formula, system, theory, remark, segregation energy from a substitutional site in bulk Cu (negative if bound) [eV]
Cr at the Cu(111)/TaN(0001) coincidence interface with N-terminated WC-type TaN, "substituting on the most compressed Cu site, one solute atom per 0.66 nm², matched at 4:3 surface cells, rotated by 30°, TaN strained by -0.6% and -0.6%", r²SCAN, "not checked against measurements; an idealized interface, with no sites tried inside the TaN; the two sides sheared, so it depends on the coverage", -0.28
Ru-doped Σ17(410)[001] symmetric tilt grain boundary in fcc Cu, "substituting for Cu 1.9 Å from the boundary plane, one solute atom per 0.79 nm²", r²SCAN, this method missed its lab check, 0.01